Compound	Space group	System	Theory	Remark	Result
OH-terminated α-cristobalite SiO$_{2}$(101) bearing 4.9 single Si–OH groups per square nanometer	-	surface O atom (bonded to H and Si, and to Al of the adsorbate; donating an H bond to O; level with the adsorbate-free surface's top heavy atom) beside the adsorbed product of the step O-AlMe(OiPr)* + O3 → O-Al(OiPr)(OOOMe)* (earlier: AlMe2(OiPr) monomer binds at O-H and loses Me as CH4), coverage 0.61 per nm²	r2SCAN on r2SCAN+rVV10 geometries	the product may have lower forms	ground-state Bader charge of O -1.56 e; Bader charge of O with the core hole (hole charge included) -0.91 e
monoclinic HfO2	P21/c	F on O's site, charge +1, on the O site with 3 Hf at 2.04 to 2.14 Å, atom: O with 4 Hf at 2.10 to 2.29 Å, 4.2 Å from the defect	DFT (r2SCAN)	-	ground-state Bader charge of O -1.34 e; shift in the QTAIM atomic charge of O from its value in the defect-free crystal 0.01 e
hydroxylated α-Al$_{2}$O$_{3}$(0001) (15.3 bridging OH/nm²)	-	surface O atom (bonded to 2 Al, and to Zn of the adsorbate; accepting an H bond from O; 0.1 Å below the adsorbate-free surface's top heavy atom) beside the adsorbed product of the step O-H* + ZnEt2 → O-ZnEt* + C2H6, coverage 0.73 per nm²	r2SCAN on r2SCAN+rVV10 geometries	the product may have lower forms	ground-state Bader charge of O -1.50 e; Bader charge of O with the core hole (hole charge included) -0.87 e